First-principles data

When an ordered monolayer of the alkyne C12H5F17 (R-C≡CH → RCC* + ½ H2, R = 1H,1H,2H,2H-perfluorodecyl) on pristine (111) facet of Au (areal density 2.75 nm⁻², 1-molecule supercell) is calculated with optB88-vdW on rev-vdW-DF2 geometries (remark: this kind of calculation missed its lab check; such changes were mostly too negative; noisy by about 0.05 eV; without the herringbone reconstruction), the ΔΦ is -0.31 eV.

When a Si vacancy near the interface of SiO2 on the polar faces of 4H-SiC (model 3) (3.2 Å into the 4H-SiC from interface 1, the Si face, (0001), of 4H-SiC against SiO2, at a site bonded to 4 C) is calculated with HSE06 (remark: one site in one model), the total spin moment in charge state -2 is 2 μB, the smallest C-C interatomic distance across the vacant site (charge state -2) is 3.29 Å and the largest Hirshfeld atomic magnetic moment, on C, in charge state -2 is 0.47 μB.

When C_O defect near the interface between amorphous Al2O3 and the amorphous In3GaZn2O8 beneath it (2.3 Å into the a-In3GaZn2O8 from interface 1) is calculated with r2SCAN (remark: one site in one model; shallow levels aren't counted; includes a wider rearrangement of the stack), the equilibrium charge state over the entire bandgap of amorphous In3GaZn2O8 is 6 e.

We ran HSE06 on r2SCAN+rVV10 geometries on wurtzite AlN co-doped with Mg (25% of cation sites) and Sn (25% of cation sites) (stress-free, one Al24Mg12Sn12N48 SQS, homogeneous ferroelectric reversal along the path through the layered-hexagonal nonpolar reference) (remark: not checked against measurements) and found that its transition-state energy for polarization switching, relative to the initial polar state is 209.0 meV per formula unit.

When the gas-phase reaction Mo(CO)5 + Si(OH)(OSiH3)3 → MoH(OSi(OSiH3)3)(CO)5 (second reactant: a molecular model of a lone silanol; surface modeled: silica) is calculated with PBE0-D3(BJ)//ωB97X-D3(BJ) (remark: not checked against measurements; the path may end in a higher isomer of the product), the enthalpy of reaction at 298 K is -7.0 kJ mol⁻¹.

We ran HSE06 on Lu_Hf-Nb_Hf in monoclinic hafnium oxide (charge +1, spin 1/2, about C1 symmetry, nucleus: O with 3 Hf at 2.03 to 2.16 Å, 2.74 Å from the atom with the most spin) and found that its isotropic ¹⁷O HFCC is -10.3 MHz, its ¹⁷O anisotropic HFCC A_aniso (A∥ = A_iso + 2A_aniso) is -10.7 MHz, its electric quadrupole interaction constant eQV_zz/h of O-17 is -1.34 MHz, its electric field gradient asymmetry parameter is 0.76, its Voronoi spin population of the atom is 0.061 electrons and its s-projected spin magnetization within the atom's PAW sphere is 0.002 electrons.

When the band of the torsion of OH bonded to Si (one mode per cell) at the reacting site before the step O-HfCl3* + tBuOH → O-HfCl2(OtBu)* + HCl (earlier: HfCl4 binds at O-H and loses Cl as HCl) on α-cristobalite SiO2(101) surface with 4.9 single silanol groups per nm² (cell area 1.6 nm²) is calculated with PBEsol (remark: not checked against measurements; rough, from few k-points), the in-plane IR intensity per cell (x + y) is 110 km/mol.

We ran r2SCAN+rVV10 on initially bare ZrN(100), after replacing 4.8 N per nm² by 2 O each (0.84 nm² cell) (remark: a rebuilt layer, which a real surface needn't reach) and found that its initial mean Bader charge of surface Zr later bonded to 1 added O is 1.92 e, its q_Zr from Bader analysis, averaged over surface Zr with 1 bonded added O, after modification is 2.01 e, its starting mean length of the surviving Zr–N back bonds at surface Zr to which 1 added O will be bonded is 2.284 Å and its ⟨d(Zr–N)⟩ of the intact back bonds after modification for surface Zr bonded to 1 of the added O atoms is 2.277 Å.